DFT (PBEsol) run on Cu2GeTe3, (010) film, about 13 Å thick, with Se for the outermost Te finished: work function = 4.7 eV